* trigonal Rh3P3I5Cl (P31m): PBEsol+DMFT long-time d-shell moment in the paramagnet (maximum over sites) 0.000 μ_B, largest unscreened (instantaneous) d-shell local moment 1.159 μ_B
* monoclinic CsRbH4N2 (Pm), in the CsKH4N2 lattice: PBEsol (remark: without LO-TO splitting) top zone-centre optical mode 3358 cm^-1
* Rb2I2BrCl (Cm), +2.25% shear strain between [001] and [010]: LDA computed band gap 1.69 eV
* rhombohedral GaAl4AsSb4 (R3m): PET-OMAD-S (machine-learned potential) formation enthalpy -0.14 eV atom⁻¹
* orthorhombic CsRb2KH4 (Cmmm): HSE06 computed band gap 3.54 eV
* tetragonal B2PN (P-4m2): GLLB-SC computed band gap 0.80 eV
* orthorhombic BaClBr (Pnma): r²SCAN+D3(BJ) computed band gap 5.33 eV
* tetragonal Zr2SiAsTe2 (P-4m2), in the Zr2GeAsTe2 lattice: HSE06+D3(BJ) lowest Γ-point phonon frequency excluding acoustic modes (imaginary reported as negative) 106.5 cm^-1
* cubic Lu3AlO (Pm-3m): OFR2 near-Fermi-level density of states (DOS, window half-width ≈ 0.4 eV) 0.610 states/eV per atom
* monoclinic Ga2Se2S (Cm), -3% equibiaxial strain in (100): r²SCAN+D3(BJ) E_strain 20.46 meV per atom, ⟨σ_∥⟩ (tension positive) -5.062 GPa
* orthorhombic Cd2HgZnS4 (Pmm2): r2SCAN (remark: doubtful) direction-averaged hole mass m_h (harmonic mean) 0.339 m_0
* orthorhombic CaAg2GeS4 (I222), under uniaxial strain of -0.75% in the [100] direction: SevenNet-0 (machine-learned potential) (remark: without LO-TO splitting) top zone-centre optical mode 349 cm^-1
* NbGa3 (I4/mmm), +1.6% uniaxial strain along [001]: PBEsol+SOC near-Fermi-level density of states (DOS, window half-width ≈ 0.2 eV) 0.169 states/eV per atom, average electron speed at the Fermi level 3.410 10⁵ m/s
* rhombohedral NaIrSe2 (R3m): PBEsol on HSE06 bands + SOC isotropically averaged electron mobility μ_e at 300 K 244.6 cm² V⁻¹ s⁻¹, ab-plane electron mobility μ_e at T = 300 K 280.9 cm² V⁻¹ s⁻¹, c-axis electron mobility at 300 K 171.9 cm² V⁻¹ s⁻¹
* Mg3GeTe4 (I-42m): DD-r²SCANH computed minimum vertical band gap 2.580 eV
* MnBeGeSiAs4 (I-4): r2SCAN (remark: doubtful: the gap is so narrow that the bands may be crossed or inverted) computed band gap 0.03 eV
* monoclinic V4C3 (C2/m): vdW-DF2 near-Fermi-level density of states (DOS, window half-width ≈ 0.2 eV) 0.589 states/eV per atom
* Ti3MoSi2 (Cmmm): HSE06 (remark: without LO-TO splitting) top zone-centre optical mode 382 cm^-1
* orthorhombic Rh2CuAl3 (Cmmm): HSE06 formation enthalpy -0.95 eV atom⁻¹
* trigonal Sn5Ge4Si3 (P3m1): GFN1-xTB (tight binding) V/N 27.2 Å³/atom
* hexagonal LaScO3 (P-6m2): PBEsol lowest Γ-point phonon frequency excluding acoustic modes (imaginary reported as negative) 110.1 cm^-1, mean high-frequency relative permittivity 4.006, average κ_L at 300 K 10.09 W/(m·K), in-plane (⊥ c) lattice thermal conductivity at 300 K 9.002 W/(m·K), c-axis phonon thermal conductivity κ_ph at T = 300 K 12.27 W/(m·K), mean κ_lat of the monoisotopic crystal at T = 300 K 10.10 W/(m·K)
* L12 Ni3Fe (Pm-3m): mBEEF magnetic moment 1.33 μ_B/atom; vs expt.: saturation moment per atom = 1.22 μB (single crystal, 300 K, atomically ordered, volume magnetization)
* tetragonal RbMgH2F (P4/mmm): SOGGA11 (remark: without LO-TO splitting) top zone-centre optical mode 815 cm^-1
* trigonal ordered Ga0.875Al0.125Te (P3m1), in the Ga7AlSe8 lattice: r²SCAN+D3(BJ) mean nearest-neighbour distance 2.458 Å, avg. NN distance at the Te site (3 neighbors) 2.558 Å